With r²SCAN, we obtain for LiAuSb (F-43m) a r2SCAN plasma frequency of 6.16 eV, an electrical resistivity of a square nanowire 8 nm wide at room temperature (r2SCAN) of 57.9 micro-ohm cm, a r2SCAN electron-phonon resistivity at 77 K in the Ziman approximation of 10.41 micro-ohm cm, a τ<sub>Drude</sub> (300 K, r2SCAN) of 2.9 fs, a temperature coefficient of the phonon-limited resistivity at room temperature in r2SCAN of 0.340 % per K and a maximum-to-minimum directional resistivity ratio from the r²SCAN functional of 1.00.
Calculations on AlNb<sub>5</sub>Sb<sub>2</sub> (I4/mcm) with r²SCAN+rVV10 yield a shear modulus of 97 GPa and an elastic modulus (E) of 246 GPa.
Calculations on AlGa<sub>2</sub>LaOP<sub>4</sub>Zn (P3m1) with PBEsol yield a crystallographic density D<sub>x</sub> of 4.35 g/cm³ and an E<sub>compound</sub> − E<sub>competing</sub> phases of 58 meV/atom.
Calculations on BaO<sub>6</sub>SnTi<sub>2</sub> (R3m) with HSE06 yield a computed direct gap E<sub>g</sub>^dir of 2.83 eV and a computed electronic band gap E<sub>g</sub> with SOC included of 2.65 eV.